First-principles data

B- and P-doped silica glass with B:P:Si = 3:2:14 (simulated as Si<sub>28</sub>B<sub>6</sub>P<sub>4</sub>O<sub>75</sub>), reaction P=O + HF → P(F)-OH of one molecule with one P=O bond, at one 1.45 Å bond picked as typical, with the attacked P bonded to O at 1.45, O at 1.57, O at 1.57 and O at 1.58 Å, and the double bond's O to P at 1.45 Å, the 2nd of 2 such | rev-vdW-DF2 on r²SCAN+rVV10 geometries (remark: barely checked against measurements; the glass is a bond-switching model; probably about 0.2 eV too low, to judge by coupled cluster on molecules) | transition-state energy (relative to the free gas and the empty glass) 0.35 eV | activation barrier (from the molecule's lowest state beside the bond) 1.13 eV
amorphous InGaZnO<sub>4</sub> generated with a cooling rate of 3 K/ps, O atom (bonded to 2 In and 2 Ga; 3.39 Å from the defect) at an O vacancy (charge 0; the missing O was bonded to 1 In, 1 Ga and 2 Zn; nearest metals Ga at 1.5 Å, Zn at 1.5 Å, In at 2.2 Å, Zn at 2.5 Å and Zn at 3.6 Å) | DFT (r2SCAN) (remark: such values missed their lab check; a learned potential made the glass) | quadrupole coupling C_Q of ¹⁷O -1.83 MHz | field-gradient asymmetry η 0.85
a free-standing (11-20) film of 10 cation layers cut from wurtzite (P63mc) AlN, with 4 H2O taken up on each face per 27 Å² cell | r²SCAN+rVV10 (remark: not checked against measurements) | mean cation Bader charge in cation layer 1 (counted from the surface, mean of both faces) 2.46 e | mean cation Bader charge in cation layer 2 (counted from the surface, mean of both faces) 2.42 e | mean cation Bader charge in cation layer 3 (counted from the surface, mean of both faces) 2.42 e | mean cation Bader charge in cation layer 4 (counted from the surface, mean of both faces) 2.42 e | mean cation Bader charge in cation layer 5 (counted from the surface, mean of both faces) 2.42 e
the gas-phase reaction ZnMe2(NMe3) → ZnMe2 + NMe3 | a collision-limit estimate on ωB97M-V//PBE0-D3(BJ) (remark: not checked against measurements; at the collision or kT/h limit) | log10 of an upper bound on the high-pressure rate constant in s⁻¹ (300 °C) 13.1
4H-silicon carbide (P6<sub>3</sub>mc), nitrogen-for-carbon substitution next to a missing silicon atom (N<sub>C</sub>–V<sub>Si</sub>), 4H polytype, charge -1, spin 1, on the hexagonal site of C and the quasi-cubic site of Si, about Cs symmetry, nucleus: N with 3 Si at 1.76 to 1.77 Å, part of the defect, 3.46 Å from the atom with the most spin | hybrid DFT (HSE06) | net p spin on the atom (in its PAW sphere) -0.001 electrons
reactant complex of the gas-phase abstraction Rh(acac)(cod) + H → Rh(cyclo[CH2CH2CHCHCH2CHCHCH])(acac) + H2, doublet; acac: acetylacetonate, cod: 1,5-cyclooctadiene | PW6B95-D3(BJ)//ωB97X-D3(BJ) (remark: not checked against measurements) | enthalpy at 298 K relative to the separated reactants -94.8 kJ/mol
amorphous Al2O3 between TiN(001) electrodes, Ti atom (bonded to 6 N at 2.09 to 2.12 Å; 4.2 Å into the electrode from the electrode's outer plane) in a stack | PBEsol ΔSCF on r²SCAN geometries (remark: atoms' shifts narrowly missed their lab check; one small model of the interface; the stack has a lower, rebuilt form) | core-level Ti 2p3/2 binding energy (from the Fermi level, calibrated to one measured line) 455.61 eV | core-level Ti 2p binding-energy shift (relative to the mean line inside the electrode) 0.00 eV | initial-state part of the Ti 2p shift (relative to the mean line inside the electrode) 0.00 eV | final-state (screening) part of the Ti 2p shift (relative to the mean line inside the electrode) 0.00 eV
zinc-blende Ge<sub>0.5</sub>Si<sub>0.5</sub>, platinum-for-silicon substitution (Pt<sub>Si</sub>), ordered model, charge q = 0, n<sub>def</sub> = 1×10²⁰ cm⁻³ | r²SCAN + T-matrix and Boltzmann transport (remark: this method missed its lab check; rough, as its electronic state depends on the k-points; the real, disordered material conducts heat much less well; rough, as an atom is too loosely held to be harmonic) | mean phonon-defect scattering rate (0.5 THz) 400 ns⁻¹ | mean phonon-defect scattering rate (1 THz) 35 ns⁻¹ | mean phonon-defect scattering rate (1.5 THz) 43 ns⁻¹ | mean phonon-defect scattering rate (2 THz) 260 ns⁻¹ | mean phonon-defect scattering rate (3 THz) 100 ns⁻¹ | mean phonon-defect scattering rate (4 THz) 98 ns⁻¹
amorphous Al<sub>2</sub>O<sub>3</sub> with 7.2 OH groups/nm², O atom (in CHO2; bonded to C, and to Al of the surface) of reacted HCOOH (split into CHO2 (on Al) and H (on O)), adsorption density 0.90 nm⁻² | HSE06 ΔSCF on r²SCAN+rVV10 geometries (remark: one small patch, and a learned potential made the glass; the surface is metastable, as it has a lower form; other products may be lower) | core-level O 1s binding energy (from the vacuum level of the adsorbate-free surface, calibrated to one measured line) 537.74 eV | core-level O 1s binding-energy shift (relative to the substrate's own line) 1.75 eV
aqueous conversion of [Ta(O2)(OH)4(H2O)]⁻ (distorted pentagonal bipyramidal, singlet, ligand bound by 2 O) to [TaO(O2)(OH)2(H2O)]⁻ (octahedral, singlet, ligand bound by 2 O), balanced by liquid water; ligand, in any protonation state: peroxide | PBE0-D3(BJ)/SMD//B3LYP-D4 with no outer waters (remark: not checked against measurements) | standard Gibbs energy change at 25 °C 3.2 kJ/mol
bare (0001) face of ruthenium, reaction Ru(tmm)(CO)3 → C7H5O3Ru* + H* (by C-H scission; Ru(tmm)(CO)3 = tricarbonyl(trimethylenemethane)ruthenium) at a full inhibitor layer of butylphosphonic acid (bound by BuPO3H2 → PC4H10O3* + ½ H2; 5.7 per nm²), 1.57 nm² supercell | optB88-vdW//r²SCAN+rVV10 (remark: not checked against measurements; a surface atom is drawn up, over an unknown barrier; from a constrained structure, not a true saddle; its electronic state is in doubt; the reference layer relaxed to a lower form) | transition-state energy (relative to the separated reactants) 7.50 eV | activation barrier (from the adsorbed state) 8.03 eV | shift of the transition-state energy by the inhibitor (inhibited less uninhibited surface, each at its best site) 10.23 eV
an adatom of Ni on free-standing monolayer h-BN | rev-vdW-DF2 (remark: not checked against measurements) | formation energy when neutral (from fcc Ni) 3.73 eV
C40 tantalum disilicide | optB88-vdW//rev-vdW-DF2 | formation energy -0.33 eV/atom; vs experiment: formation enthalpy = -27.9 kcal/mol (298 K)
H atom loss from gaseous SnH<sub>2</sub>(C<sub>2</sub>H<sub>4</sub>) to form SnH(C<sub>2</sub>H<sub>4</sub>) | r²SCAN-D4//ωB97X-D3(BJ) (remark: not checked against measurements) | bond dissociation energy at 0 K 2.47 eV
e + PbS → Pb+ + S- + e (ion-pair production, gas phase) | r²SCAN-D4//ωB97X-D3(BJ) (remark: not checked against measurements) | thermochemical threshold energy at 0 K 8.85 eV
clean TiN(100), reaction GaMe3 → GaMe2* + Me* (GaMe3 = trimethylgallium), 1.16 nm² supercell | r²SCAN+rVV10 (remark: this method missed its lab check on barriers; the saddle may be that of another motion) | activation barrier (from the adsorbed state) 1.38 eV | transition-state energy (relative to the separated reactants) -0.20 eV
decomposition of adsorbed SiI<sub>3</sub>N(C(CH<sub>3</sub>)(NCH<sub>3</sub>))(CH<sub>3</sub>) to adsorbed SiI<sub>2</sub>N(C(CH<sub>3</sub>)(NCH<sub>3</sub>))(CH<sub>3</sub>) and an adsorbed iodine atom on the silicon-terminated (111) surface of NiSi<sub>2</sub> | RPBE//rev-vdW-DF2 | energy of the transition state relative to the gas-phase reactant 1.08 eV
dissociative (e,2e) ionization of gas-phase Te(SiH<sub>3</sub>)Cl to SiH<sub>3</sub>⁺ and neutral TeCl | PBE0-D3(BJ)//ωB97X-D3(BJ) (remark: not checked against measurements) | thermochemical threshold energy at 0 K 10.72 eV
added Si atom in a-Ru<sub>70</sub>Ta<sub>30</sub>, initially placed in the largest voids and relaxed, averaged over sites | DFT (r2SCAN) (remark: not checked against measurements; a learned potential made the glass) | solution energy (against bulk Si) -1.31 eV
amorphous SiO<sub>2</sub> with 4.1 OH/nm², band of the bend of CH bonded to two C and Hf (mixed with the C-C stretch of CH bonded to two C and Hf; the 3rd highest in wavenumber of 5 such; 2 modes per cell) at the reacting site before the step O-H* + O-Hf(C5H5)(NMe2)2* → (O)2Hf(C5H5)(NMe2)* + HNMe2 (earlier: HfCp(NMe2)3 binds at O-H and loses NMe2 as HNMe2), cell area 1.5 nm² | rev-vdW-DF2 (remark: such values missed their lab check in r2SCAN+rVV10; one small patch, and a learned potential made the glass) | harmonic wavenumber (intensity-weighted mean) 1008 cm-1
hydrogen–ruthenium neutral-atom pair in isolation, in the lowest electronic state located | scalar-relativistic r²SCAN | highest occupied orbital energy (0.25 Å apart) -4.82 eV | highest occupied orbital energy (0.3 Å apart) -4.70 eV | highest occupied orbital energy (0.35 Å apart) -4.71 eV | highest occupied orbital energy (0.4 Å apart) -4.72 eV | highest occupied orbital energy (0.45 Å apart) -4.75 eV | highest occupied orbital energy (0.5 Å apart) -4.79 eV
beta-silicon nitride (P6<sub>3</sub>/m), niobium-for-silicon substitution (Nb<sub>Si</sub>), total magnetic moment 2 μB for q = -1 and 1 μB for q = -2 | hybrid DFT (HSE06) | mass-weighted displacement ΔQ between the charge states (-1/-2) 2.17 amu^½ Å | largest displacement of an atom between the charge states (-1/-2) 0.17 Å
aqueous cleavage of the Si-O bond of Si(OH)3-OAl(OH)3⁻ (a cluster model of a silicate of Al) by water (helped by H3PO4), plus 3 explicit H2O, etchant conc. 1 M, proceeding associatively | B3LYP-D4/C-PCM (remark: this method missed its lab check; the metal has fewer neighbors than in many solids, so may react far more easily than its film; the metal may hold too few waters; forms with a further bridge, which can be much lower, were left out) | Gibbs energy rise at 25 °C (between the two points that set ωB97M-V's barrier) 89.0 kJ/mol
B2 MgPd, crystal structure from r2SCAN | LAK (remark: the lattice has imaginary phonons at 295 K in one or more functionals) | product ρλ of resistivity and mean free path (constant mean free path) 8.21 ×10⁻¹⁶ Ω m²